hexagonal Ta$_{2}$AlC in P6$_{3}$/mmc, Fe diffusion via vacancies, substitutional on the Al site, paired with V_Al by DFT-r2SCAN -> magnetic moment of Fe (in the lowest state) 2.92 μB, relaxation volume (in the lowest state) -1.0 Å³, shortest Fe-Ta distance (in the lowest state) 2.82 Å, shortest Fe-Al distance (in the lowest state) 3.00 Å
tetragonal Ti$_{2}$N in P4$_{2}$/mnm, Fe substituting for Ti by PBEsol on r2SCAN geometries -> magnetic moment of Fe 1.44 μB
cubic ZrN in Fm-3m, Fe dopant at an Zr lattice site, cation-plane coherent TB on (111), by DFT-r2SCAN -> magnetic moment of Fe (on the site nearest the fault plane) 3.19 μB, magnetic moment of Fe (far from the fault) 3.21 μB
hexagonal Ti$_{5}$Si$_{3}$ in P6$_{3}$/mcm, Fe substituting for Si by PBEsol on r2SCAN geometries -> magnetic moment of Fe 0 μB